| Compound | System | Functional | Remark | IE_v [eV] | First adiabatic ionization energy [eV] | Electron affinity at the fixed neutral geometry [eV] |
|---|---|---|---|---|---|---|
| gaseous IrMe2 | name: dimethyliridium | CCSD(T)//ωB97X-D3(BJ) | not checked against measurements | 8.02 | 7.94 | 1.11 |